Computed values

| compound | symmetry | system | method | distance from Zr to its farthest first-shell neighbor [Å] | avg. transverse strain ε$_T$ [%] |
|---|---|---|---|---|---|
| ZrTi$_3$O$_8$ | C222 | -1.5% uniaxial strain along [001] | DFT-PBEsol | 2.115 | 0.655 |